First-principles data

* orthorhombic Li2CuAsO4 (space group Pmn21): r2SCAN magnetization M 0.0 Bohr magnetons per atom
* tetragonal NaLaV2O6 (space group P4mm): r2SCAN+U magnetization M 0.0 Bohr magnetons per atom
* tetragonal Mg(BF4)Br (space group P42/ncm): r2SCAN magnetization M 0.0 Bohr magnetons per atom
* rhombohedral Ti2MnFeCo4 (space group R-3m): r2SCAN magnetization M 1.4 Bohr magnetons per atom
* MgMo2O7 (space group P42/m): r2SCAN magnetization M 0.0 Bohr magnetons per atom
* trigonal KGeIO6 (space group P312): r2SCAN magnetization M 0.0 Bohr magnetons per atom
* monoclinic Mn2TaO3F3 (space group P21): r2SCAN+U magnetization M 0.0 Bohr magnetons per atom
* Lu2HgSe4 (space group P2/m): r2SCAN+rVV10 magnetization M 0.0 Bohr magnetons per atom
* rock-salt TlI: r2SCAN+rVV10 magnetization M 0.0 Bohr magnetons per atom
* hexagonal Sr2OsIr3 (space group P63/mmc): r2SCAN (remark: the magnetic order is undecided) magnetization M 0.0 Bohr magnetons per atom
* CsPbSb (space group P-4m2): r2SCAN+rVV10 magnetization M 0.0 Bohr magnetons per atom
* rhombohedral CuSnTa2Se4 (space group R3m): r2SCAN magnetization M 0.0 Bohr magnetons per atom